Simulation summary

1. Be₆CuGeS₁₄Zn₆ in R3, #146: r2SCANh magnetic moment 0.00 μB/atom
2. sodium gallium selenide (NaGaSe₂) in I4/mcm, #140: DFT-r2SCAN formation energy -1.00 eV/atom